Within r²SCAN, B5CdK3O10 [P21/c, monoclinic] is found to have a r2SCAN gap without the coupling of 4.50 eV. MgPt2Zn3Si2 [P3m1] was studied in r²SCAN, where its interband ε2 (0.5 eV) equals 31, its interband ε2 (0.75 eV) equals 19, its interband ε2 (1 eV) equals 16, its interband ε2 (1.25 eV) equals 13, its interband ε2 (1.5 eV) equals 12 and its interband ε2 (2 eV) equals 14. Within r²SCAN, Co2PdTi [P4/mmm, tetragonal] is found to have a mean Bader charge (Ti) of 1.45 e, a mean Bader charge (Co) of -0.24 e and a mean Bader charge (Pd) of -0.97 e. CuNTi2Zr [P4/mmm, tetragonal] was studied in r²SCAN, where its magnetic moment equals 0.0 μB/atom. Within r²SCAN, YMg2Pd4Sn [R-3m] is found to have a resistivity times mean free path along worst axis of 25.9 ×10⁻¹⁶ Ω m². TlInAs2O7 [P-1] was studied in r²SCAN, where its computed least direct gap equals 3.89 eV and its computed band gap with spin-orbit coupling equals 3.86 eV. GeMnPd [P-62m, hexagonal] was studied in r²SCAN, where its electrons per atom (filled shells, Ge 4p) equals 3.2 and its band centre from the Fermi level (filled shells, Ge 4p) equals -3.89 eV. Ag4CuSe8Te3 [C2/m, monoclinic] was studied in r²SCAN, where its volume equals 23 Å³/atom. Within r²SCAN, Fr4O5Rh [I4, tetragonal] is found to have an electron density of states mass of 12 m_e, an effective density of conduction states at 300 K of 1.1e+21 per cm³, a distance to the next conduction band of its spin of 0.07 eV, a hole mass of 23 m_e, a hole density of states mass of 22 m_e and an effective density of valence states at 300 K of 2.6e+21 per cm³. Within r²SCAN, Ga2InSc3 [P4/mmm, tetragonal] is found to have an electrons per atom (filled shells, Sc 3d) of 1.9, a band centre from the Fermi level (filled shells, Sc 3d) of -1.70 eV, an electrons per atom (filled shells, In 5s) of 1.1, a band centre from the Fermi level (filled shells, In 5s) of -5.94 eV, an electrons per atom (filled shells, In 5p) of 2.4 and a band centre from the Fermi level (filled shells, In 5p) of -2.65 eV. PbIn2S4 [Pnma] was studied in r²SCAN, where its energy above hull equals 0.0 meV/atom, its cohesive energy equals 3.52 eV/atom, its density equals 5.93 g/cm³ and its formation energy with spin-orbit coupling equals -0.708 eV/atom. Experimentally, PbIn2S4 (monoclinic) has a density of 5.5 g/cm³. Ni5PdTe8 [F-43m] was studied in r²SCAN, where its magnetic moment equals 0.1 μB/atom. P3SSc8Te3 [R-3m, rhombohedral] was studied in r²SCAN, where its interband ε2 (3 eV) equals 8.9 and its interband ε2 (5 eV) equals 8.5. Within r²SCAN, Pr2S5Th [Pnma, orthorhombic] is found to have a bulk over shear modulus of 1.88, a longitudinal sound speed of 4.69 km/s, a transverse sound speed of 2.62 km/s, a mean sound speed of 2.92 km/s, a Debye temperature of 301 K and a minimum lattice thermal conductivity of 0.66 W/(m K). Within r²SCAN, O4RuSb [P2/c, monoclinic] is found to have a Curie Weiss temperature of 47 K. Within r²SCAN, FeSe5Th2 [C2/c, monoclinic] is found to have a distance to the next valence band of its spin of 0.06 eV.